Computed values

Rb substituting for Ba (6-fold site) in Ba3Mg2As4 (C2/m) (1 in 12) was studied in hybrid DFT (HSE06) (remark: doubtful: it includes the strain energy of another functional's geometry), where its energy of substitution equals 2.1 eV.

A Mg atom occupying a Zn lattice site (MgZn) in ZnIn7 (Fm-3m) (sublattice concentration 1/4) was studied in DFT (r2SCAN), where its energy of substitution equals -0.7 eV.